| Formula | Symmetry | Case | experiment | Method | Remark | Result |
|---|---|---|---|---|---|---|
| ordered Hf0.25Zr0.75 | P63/mmc, hexagonal | Na replacing Zr (Na_Zr), 16.7% Na | - | PBEsol | - | DOS near EF (about ±0.4 eV) 1.117 states/eV per atom |
| TiNbSi4 | F222, orthorhombic | - | - | PET-MAD-S 1.6 (machine-learned potential) | - | mean atomic volume 14.2 Å³ per atom |
| Sc2InN3 | I4/mmm, tetragonal | (110) facet, 6.9 Å film | - | PBE | - | surface energy σ 0.96 J/m² |
| TlInHf2O6 | Amm2, orthorhombic | - | - | MACE-MPA-0 (machine-learned potential) | - | mean atomic volume 20.6 Å³ per atom |
| LaCu2Si2 | I4/mmm | - | - | PBEsol | - | DOS near EF (about ±0.2 eV) 0.287 states/eV per atom |
| BaCaF2Cl2 | P4mm | S substituting for Cl (13-fold site), 25% S | - | LDA | - | a-axis length 4.066 Å; c lattice constant 6.872 Å; mean dopant–neighbour distance over the 13 closest atoms 3.310 Å; ΔV/V (per-atom volumes) 0.993 % |
| Ga2S2Te | I41md, tetragonal | neutral native Ga interstitial (Ga_i), 30-atom cell, from the pure elements | - | LDA | doubtful: it includes the strain energy of another functional's geometry | E_f 1.69 eV |
| IrNiSi2 | Pmm2, orthorhombic | - | - | MACE-MPA-0 (machine-learned potential) | - | bulk modulus K 175 GPa |
| potassium tetrachloroaurate (KAuCl4) | P21/c, monoclinic | neutral vacancy on the Cl sublattice (V_Cl) (site 2 of 4), 24-atom cell | - | PBE | doubtful | net μ_spin per cell 1.01 μB; maximum atom-resolved spin moment 0.380 μB |
| ordered Sn0.5Si0.5O2 | Cmmm, orthorhombic | (010) facet, 6.4 Å film | - | LDA | - | VBM depth below vacuum 8.00 eV |
| NaAlGe | P4/nmm | (100) surface, 12.4 Å film | - | MS2 | - | vacuum work function 3.29 eV |
| ordered Zr0.2Ti0.8N | I4/m, tetragonal | (001) facet, 4.3 Å film | - | PBEsol | doubtful | DOS near EF (about ±0.2 eV) 0.466 states/eV per atom |
| ordered Hf0.75Ti0.25C | Pmmm, orthorhombic | Mo replacing Ti (Mo_Ti), 1 in 4 | - | SCAN | - | DOS near EF (about ±0.4 eV) 0.198 states/eV per atom |
| eta-AuSn4 | Ccce, orthorhombic | (001) facet, 6.5 Å film | - | optB88-vdW | doubtful | DOS near EF (about ±0.2 eV) 0.575 states/eV per atom |
| Mg2Zn | - | thin (001)-oriented layer, about 10 Å thick ({0001} on the underlying hexagonal axes), with Cd for the outermost Mg | - | LDA | doubtful | DOS near EF (about ±0.2 eV) 0.395 states/eV per atom |
| 6H-ZnS | P63mc | - | ZnS (phase not stated): formation enthalpy = -202.9 kJ/mol, or -1.051 eV/atom (298 K) | PET-OMat-S (machine-learned potential) | - | heat of formation -0.82 eV/atom |
| YVO4 | I41/amd | (100) surface, 3.6 Å film | - | PBEsol | - | mean nearest-neighbour (NN) spacing 1.800 Å; slab thickness between the outermost nuclei 2.511 Å; shortest interatomic distance d_min 1.688 Å |
| ordered Hf0.5Ti0.5Ge | Amm2, orthorhombic | - | - | PBEsol | - | DOS near EF (about ±0.2 eV) 0.453 states/eV per atom; mean Fermi speed 4.075 10⁵ m/s |
| wurtzite aluminum phosphide | P63mc, hexagonal | (10-10) facet, 6.7 Å film | - | PBE+D3 | - | VBM depth below vacuum 5.81 eV |
| Ru3Ga | P63/mmc, hexagonal | (0001) facet, 10.8 Å film | - | PBEsol | - | mean nearest-neighbour (NN) spacing 2.602 Å; slab thickness between the outermost nuclei 9.032 Å; shortest interatomic distance d_min 2.573 Å |
| titanium monosilicide (TiSi) | Cmmm, orthorhombic | (010) facet, 4.2 Å film | - | PBEsol | doubtful: it includes the strain energy of another functional's geometry | surface energy σ 1.38 J/m² |
| orthorhombic magnesium germanium nitride | - | (100) facet, 11.0 Å film | - | HSE03 | - | electron affinity χ 3.15 eV |
| lead fluoride (PbF2) | Fm-3m, cubic | (111) facet, 6.8 Å film | bulk PbF2 (cubic, Fm-3m): band gap = 5.0 eV | PBEsol | - | calculated bandgap 4.45 eV |
| Ta2TiC3 | Immm | - | - | LDA | - | DOS near EF (about ±0.2 eV) 0.312 states/eV per atom |
| InBNP | P3m1 | (11-20) surface, 10.1 Å film | - | HSE03 | - | calculated minimum direct band gap 0.796 eV |
| rutile TiO2 | P42/mnm | (001) surface, 14.6 Å film | TiO2 (rutile, P42/mnm): mean surface energy = 2.2 J/m² (anhydrous surface) | r2SCAN | - | surface energy σ 1.44 J/m² |
| ordered Al0.75In0.25N | Cm, monoclinic | (010) facet, 6.4 Å film | - | PBEsol | - | electron affinity χ 3.86 eV |
| Cr2AlB2 MAB phase | - | Cd replacing Al (Cd_Al), 1 in 5 | - | WC | - | DOS near EF (about ±0.4 eV) 0.598 states/eV per atom |
| BeGeAs2 | R3m, rhombohedral | (11-20) facet, 5.8 Å film | - | PBE | doubtful | DOS near EF (about ±0.2 eV) 0.261 states/eV per atom |
| SnBiSbTe4 | R3m, rhombohedral | 2D slab, 1 layer | - | optB88-vdW | doubtful: it includes the strain energy of another functional's geometry | heat of formation -0.16 eV/atom |
| Mo4S3Te4Se | Pm, monoclinic | - | - | LDA | - | orientationally averaged effective hole mass (harmonic average) 1.596 m0; mixing energy relative to Mo4S3Te5 and Mo4S3Se5 in the Pm structure 12.05 meV atom⁻¹ |
| Cr3TaCN3 | P3m1, trigonal | (11-20) facet, 4.1 Å film | - | PBEsol | doubtful | mean nearest-neighbour (NN) spacing 1.920 Å; slab thickness between the outermost nuclei 2.888 Å; shortest interatomic distance d_min 1.840 Å |